First-principles data

We ran r²SCAN on a Ga substitutional on Mg (GaMg) in karrooite (MgTi2O5) (Ga doping level: 16.7%) and found that its total magnetic moment per cell is 1 μ_B and its max. atomic spin moment ms is 0.089 μ_B.
We ran SevenNet-l3i5 (machine-learned potential) on monoclinic Mg3Sc5MnSi6 (space group C2/m) (widely separated impurity pair) and found that its pairwise interaction energy ΔE_int (positive = repulsive) is -0.112 eV.
We ran EAM (force field) on monoclinic Fe3Co8Ni2 (space group C2/m) and found that its compression modulus is 163 GPa.
We ran GGA-PBEsol on the (10-10) surface of Mn2Fe3Al4 (space group P-3m1) (10.6 Å film) and found that its net magnetization is 0.9 Bohr magnetons per atom.